tantalum at the [11̄0] tilt Σ11 (113) symmetric coincidence-site-lattice grain boundary in FCC Rh, most open Rh substitutional site, solute coverage 1/0.84 nm⁻² | r2SCAN (remark: this method missed its lab check) | E_seg vs. substitutional solute in bulk Rh (E_seg < 0: segregation favored): 0.00 eV